Simulation summary

## In2MnZnF6 in Fm-3m, #225
HSE06 results
calculated band gap: 3.76 eV

## NaAgPo in P4/nmm
HSE06 results
calculated band gap: 0.26 eV

## LaBN2 in R-3m, #166, -2.25% biaxial strain parallel to (10-10)
HSE06 results
calculated band gap: 3.59 eV

## Cd2Sn2AsP3 in C2, #5
HSE06 results
calculated band gap: 0.92 eV

## Pd2Cu3In3 in P-62m, #189
AM05 results
calculated band gap: 0.00 eV

## MgLa2YN in P4/mmm, on the lattice of MgLa2InN
r2SCAN-L results
calculated band gap: 0.00 eV

## TiNbSnC in P-6m2, #187
HSE06 results
calculated band gap: 0.00 eV

## BiNbO4 in C2/c, -2% biaxial strain in the (001) plane
r2SCAN results
calculated band gap: 2.88 eV
experimental value: unstrained BiNbO4 (phase not stated): band gap = 2.6 eV